According to DFT-PBEsol, Ca3Ga4Si2 [C2/m] (-1% uniaxial strain along [100]) has a density of states within about 0.2 eV of the Fermi level of 0.306 states/eV per atom, an energy relative to the unstrained cell of 0.696 meV/atom and a uniaxial stress, positive in tension of -0.888 GPa.